Compound & System & Functional & Remark & Fragmentation energy at 0 K [eV] \\
\hline
gas-phase reaction SnS$_2$⁻ → SnS⁻ + S & - & ωB97M-V//ωB97X-D3(BJ) & not checked against measurements & 3.68 \\
the gas-phase dissociation AgCl(CNMe)⁻ → Ag(CNMe) + Cl⁻ & CNMe: methyl isocyanide & ωB97M-V//ωB97X-D3(BJ) & not checked against measurements & 1.60 \\
gas-phase reaction TiO(OH)$_2$⁻ → Ti(OH)$_2$ + O⁻ & - & ωB97M-V//ωB97X-D3(BJ) & not checked against measurements; unsure, as CCSD(T) disagrees & 6.40 \\
BF(NH$_2$) + NH$_2$⁺ product channel in the gas-phase dissociation of BF(NH$_2$)$_2$⁺ & - & ωB97M-V//ωB97X-D3(BJ) & not checked against measurements & 7.09 \\
gas-phase dissociation CF2=CH⁻ → C2HF⁻ + F & parent molecule: 2,2-difluorovinyl radical & ωB97M-V//ωB97X-D3(BJ) & not checked against measurements & 4.95 \\
the gas-phase dissociation WOCl⁺ → WO + Cl⁺ & - & ωB97M-V//ωB97X-D3(BJ) & not checked against measurements; a ground state's spin is unsure & 8.88 \\
gas-phase dissociation CoCp(C2H4)⁻ → Co(C2H4) + Cp⁻ & - & ωB97M-V//ωB97X-D3(BJ) & not checked against measurements; a ground state's spin is unsure; spin-contaminated & 2.68 \\
gas-phase reaction CHCl⁻ → CH⁻ + Cl & - & ωB97M-V//ωB97X-D3(BJ) & not checked against measurements & 4.03 \\
[BH$_3$(AsH$_3$)]⁻ (loose complex) → H⁻ + BH$_2$(AsH$_3$) in the gas phase & - & ωB97M-V//ωB97X-D3(BJ) & not checked against measurements & 3.78 \\
gas-phase reaction HfOI$_2$⁻ → HfOI⁻ + I & - & ωB97M-V//ωB97X-D3(BJ) & not checked against measurements & 3.77 \\
the gas-phase dissociation AlCl3(SMe2)⁻ (in loosely held pieces) → AlCl2(SMe2) + Cl⁻ & - & ωB97M-V//ωB97X-D3(BJ) & not checked against measurements & 2.87 \\
gas-phase dissociation IrCp(CO)2⁻ → IrCp(CO)⁻ + CO & - & ωB97M-V//ωB97X-D3(BJ) & not checked against measurements & 1.36 \\